[RPBE] (30-31) symmetric tilt boundary of hcp ruthenium with tilt axis [1-210], pulled along its normal at 0 K with the lateral lattice held, 60-site bicrystal 2.7 Å across at its narrowest with boundaries 12 Å apart (remark: not checked against measurements; a lower structure of the boundary may exist; the cell's two boundaries interact): change in ideal tensile strength relative to the perfect crystal pulled the same way in its primitive cell = -38.5 %